{"formula": "PdSi", "sg": "Pnma", "case": "free-standing 0.87 nm diameter [010] nanowire, 14 atoms per repeat, as Pd7Si7, 300 K, current along the wire", "xc": "RPBE on rescaled r²SCAN geometries", "remark": "not checked against measurements", "ballistic conductance (Fermi level shifted by -0.2 eV) [G₀]": 4.12, "ballistic conductance (Fermi level shifted by -0.1 eV) [G₀]": 2.47, "ballistic conductance (Fermi level shifted by +0.1 eV) [G₀]": 4.75, "ballistic conductance (Fermi level shifted by +0.2 eV) [G₀]": 4.37}
{"formula": "amorphous In-Ga-Zn oxide (In:Ga:Zn = 2:1:3)", "case": "O atom (bonded to 2 In, 1 Ga and 1 Zn; 2.66 Å from the defect) at an O vacancy holding two H (charge 0; as two H on metals; the missing O was bonded to 2 In and 2 Zn; nearest metals In at 2.2 Å, In at 2.2 Å, Zn at 2.4 Å, Zn at 3.1 Å and Zn at 3.1 Å)", "xc": "LAK on r²SCAN geometries", "remark": "such values missed their lab check; a learned potential made the glass", "quadrupole coupling C_Q of ¹⁷O [MHz]": -2.49}